Computed values

Compound & Space group & Case & Theory & Result \\
\hline
Al2B4N5P & P1 & C substituting for N (site 2 of 3), 1 in 15 & r²SCAN+D3(BJ) & net μ$_{spin}$ per cell 1 μB; largest local spin magnetic moment μ$_{spin}$ 0.135 μB \\
GaZnBa & P6$_{3}$/mmc & $\mathrm{Sr_{Ba}}$ center, 1 in 8 & GGA-PBEsol & DOS near E$_{F}$ (about ±0.4 eV) 0.846 states/eV per atom \\
Nb$_{2}$Ti$_{3}$C$_{4}$ & C2/m & (001) face, 13.1 Å film & HISS & calculated band gap 0.0 eV \\
SiS$_{2}$ (silicon disulfide) & P2$_{1}$/c & - & HSE06+D3(BJ) & hole effective mass m$_{h}$* harmonically averaged over directions 1.427 mₑ \\
RbMgBi & P4/nmm & neutral Rb vacancy, 24-atom cell & HSE & calculated widest band gap in the vicinity of the Fermi level 0.950 eV; calculated energy gap between occupied and unoccupied states 0.000 eV \\
Be$_{4}$RbAs$_{3}$ & P4/mmm & neutral $\mathrm{Be_{As}}$ center (8-fold site), 64-atom cell, from the pure elements & SevenNet-l3i5 (machine-learned potential) & energy of formation 1.3 eV \\
SnHgSe2 & R3m & - & HLE17 & CBM effective mass 0.57 mₑ \\
beta-CuPd & - & $\mathrm{Be_{Cu}}$ center, 1 in 16 & GGA-PBEsol & substitution energy -1.2 eV \\